cubic Rh4WTi (F-43m)
functional: PET-OMat-S (machine-learned potential)
lowest zone-center optical phonon frequency (negative if imaginary): -130.8 cm^-1

rhombohedral SnSi4C3Ge2 (R3m)
functional: GFN1-xTB (tight binding)
lowest zone-center optical phonon frequency (negative if imaginary): 43.44 cm^-1

zinc-blende AlP (F-43m), +1% biaxial strain in the (110) plane
functional: DFT (PBEsol)
lowest zone-center optical phonon frequency (negative if imaginary): 424.3 cm^-1
mean electronic dielectric constant ε_∞: 8.349
polarization-averaged long-wavelength refractive index: 2.889
experiment: unstrained AlP (zinc-blende, F-43m): electronic permittivity 7.5; unstrained AlP (zincblende, F-43m): refractive index 3 (at 500 nm)

tetragonal SiO2 (silica) (I4_1/amd)
functional: DFT (PBEsol)
lowest zone-center optical phonon frequency (negative if imaginary): 339.5 cm^-1
mean electronic dielectric constant ε_∞: 3.256
polarization-averaged long-wavelength refractive index: 1.804
birefringence (n_e − n_o): 0.019
experiment: SiO2 (amorphous): electronic permittivity 2.25; SiO2 (quartz, P3121): refractive index 1.54 (natural), size of the birefringence 0.009 (approximate value)

orthorhombic BN (boron nitride) (Fmm2)
functional: r2SCAN+rVV10
lowest zone-center optical phonon frequency (negative if imaginary): 764.9 cm^-1

cubic OsMg2H6 (Fm-3m)
functional: DFT (PBEsol)
lowest zone-center optical phonon frequency (negative if imaginary): 180.6 cm^-1
mean electronic dielectric constant ε_∞: 5.216

orthorhombic PtZrSi (Pnma)
functional: r2SCAN+D3(BJ)
lowest zone-center optical phonon frequency (negative if imaginary): 77.95 cm^-1

rhombohedral TiCdPAs (R3m)
functional: DFT (PBEsol)
lowest zone-center optical phonon frequency (negative if imaginary): 48.80 cm^-1

tetragonal Ga4PAsSb2 (I-4)
functional: MACE-MPA-0 (machine-learned potential)
lowest zone-center optical phonon frequency (negative if imaginary): 64.59 cm^-1

cassiterite (tin dioxide), +3% biaxial strain in (001), no Poisson relaxation
functional: DFT-LDA
remark: doubtful
lowest zone-center optical phonon frequency (negative if imaginary): 138.3 cm^-1

rhombohedral Cd2SeTe (R3m)
functional: optB88-vdW
lowest zone-center optical phonon frequency (negative if imaginary): 29.64 cm^-1

monoclinic Pb4Te2SeS (Cm)
functional: PET-OMAD-S (machine-learned potential)
lowest zone-center optical phonon frequency (negative if imaginary): 13.52 cm^-1

cubic InAl3P4 (P-43m), uniaxial [001] strain of +1%, laterally clamped
functional: PET-OMAD-S (machine-learned potential)
lowest zone-center optical phonon frequency (negative if imaginary): 84.26 cm^-1

GaScN2 (P3m1)
functional: DFT (PBEsol)
lowest zone-center optical phonon frequency (negative if imaginary): 144.8 cm^-1

WS2 (tungsten disulfide), ultrathin sheet, isotropic in-plane strain of +3%
functional: DFT-LDA
lowest zone-center optical phonon frequency (negative if imaginary): 290.4 cm^-1

rhombohedral Hg2SeTe (R3m), pressure: 1.5 GPa
functional: DFT (PBEsol)
lowest zone-center optical phonon frequency (negative if imaginary): 16.10 cm^-1